We ran DFT (LDA) on CuHfMgZn (F4̄3m) and found that its density of electronic states g(E) within roughly 0.4 eV on either side of the Fermi level is 0.367 states/eV per atom.